Simulation summary

[MACE-MPA-0 (machine-learned potential)] Hf2Ni3Cu3 in R32 (remark: without LO-TO splitting): top zone-centre optical mode = 266 cm^-1
[rVV10] silicon chloride trifluoride (SiClF3) in Cmc2_1, at a pressure of 4 GPa (remark: without LO-TO splitting): top zone-centre optical mode = 935 cm^-1